Calculated properties

Crystal; Symmetry; Functional; Mean density of states in a window of roughly ±0.2 eV centred on E_F [states/eV per atom]
TaSi4C5; Imm2, orthorhombic; DFT (PBE); 0.182